Formula & System & Theory & Remark & Result \\
\hline
amorphous Ta2O5 film with TiN(001) top and bottom electrodes and 5.2 × 10¹⁴ cm⁻² of extra oxygen & N on O's site (2.0 Å into the amorphous Ta2O5 from the electrode's outer plane; nearest its centre are N at 0.0 Å, Ti at 1.8 Å and Ta at 1.9 Å) in a stack & PBEsol on r2SCAN geometries & atoms' shifts narrowly missed their lab check; one small model of the interface & defect-induced initial-state Ti 2p core-level shift for one atom 1.8 Å from the defect center -0.95 eV; defect-induced initial-state Ta 4f core-level shift for one atom 1.9 Å from the defect center -0.53 eV; defect-induced initial-state O 1s core-level shift for one atom 2.6 Å from the defect center -0.11 eV; defect-induced initial-state N 1s core-level shift for one atom 2.8 Å from the defect center -0.09 eV; defect-induced initial-state O 1s core-level shift for one atom 2.9 Å from the defect center -0.09 eV; defect-induced initial-state N 1s core-level shift for one atom 2.9 Å from the defect center -0.11 eV \\
amorphous Al2O3 film with TiN(001) top and bottom electrodes and 5.2 × 10¹⁴ cm⁻² of extra oxygen & Al on N's site (2.1 Å into the amorphous Al2O3 from the electrode's outer plane; nearest its centre are Al at 0.0 Å, O at 1.9 Å and O at 1.9 Å) in a stack & PBEsol on r2SCAN geometries & atoms' shifts narrowly missed their lab check; one small model of the interface; the stack has a lower, rebuilt form; includes a wider rearrangement of the stack; atoms move off their sites & defect-induced ΔEB(Ti 2p) (initial state, one atom 3.2 Å from the defect center, lower of 2 distinct values there) -0.28 eV; defect-induced Ti 2p BE shift without final-state effects (mean of 2 atoms 3.2 Å from the defect center, higher signed value of the 2 site types there) -0.01 eV; defect-induced initial-state Al 2p core-level shift for one atom 3.2 Å from the defect center 0.54 eV \\
monoclinic HfO2(010) between TiN(001) electrodes with 3.7 more O per nm² & Ti vacancy (in the electrode's outer plane; nearest its centre are Ti at 1.8 Å, O at 2.0 Å and N at 2.1 Å) in a stack & PBEsol on r2SCAN geometries & atoms' shifts narrowly missed their lab check; one small model of the interface; includes a wider rearrangement of the stack; atoms move off their sites & defect-induced initial-state Ti 2p core-level shift for one atom 2.8 Å from the defect center 0.14 eV; defect-induced ΔEB(Ti 2p) (initial state, one atom 2.9 Å from the defect center, lower of 2 distinct values there) -0.22 eV; defect-induced chemical shift of the titanium 2p binding energy (initial state, one atom, higher-valued of 2 environments at 2.9 Å from the defect centre) 0.07 eV; change in Ti 2p binding energy on introducing the defect (initial-state model, 2-atom average at 3.0 Å from the defect centre) 0.16 eV; defect-induced ΔEB(Ti 2p) (initial state, one atom 3.1 Å from the defect center, lower of 2 distinct values there) -0.05 eV; defect-induced chemical shift of the titanium 2p binding energy (initial state, one atom, higher-valued of 2 environments at 3.1 Å from the defect centre) 0.08 eV \\